Pd₃PtS₈ (P3̄m1) | HSE06+D3(BJ) (remark: doubtful: it includes the strain energy of another functional's geometry) | PdS₂–PtS₂ mixing energy (P3̄m1 endmembers as reference): 2.803 meV per atom